{"formula": "Mn4IrPt3Sn4", "sg": "P-43m", "xc": "DFT-PBEsol", "mixing energy relative to MnPtSn and MnIrSn in the F-43m structure [meV per atom]": 1.112, "Poisson's ratio (Hill)": 0.389, "longitudinal sound speed in the polycrystalline material [km/s]": 3.910, "transverse elastic wave velocity in the polycrystal [km/s]": 1.665, "θD^el [K]": 210.1}